Si dangling bond (Si₂Ge back-bonds) near the interface of SiO2 with Si0.5Ge0.5(001) strained to the Si lattice, 0.8 Å into the Si0.5Ge0.5 from interface 2, total charge 0, reaction: Si• + NH3 → Si-NH2 + H by RPBE (remark: one path at one site in one model; the bonds that change differ from those named; the released atom ends up bonded, not free; not checked against measurements) => saddle-point energy relative to the neutral dangling bond and NH3 at infinite separation 1.86 eV, final-state energy on the reaction path, measured from the unreacted neutral dangling bond and isolated NH3 1.13 eV
unsaturated bond on a Si atom bonded to three N atoms, close to the interface of Si3N4 on the polar faces of Al0.25Ga0.75N, 5.1 Å into the amorphous Si3N4 from interface 2, the N face, (000-1), of Al0.25Ga0.75N against Si3N4, total charge 0, reaction: Si• + NH3 → Si-NH2 + H by r2SCAN (remark: one path at one site in one model; the bonds that change differ from those named; not checked against measurements) => saddle-point energy relative to the neutral dangling bond and NH3 at infinite separation 0.80 eV, final-state energy on the reaction path, measured from the unreacted neutral dangling bond and isolated NH3 0.59 eV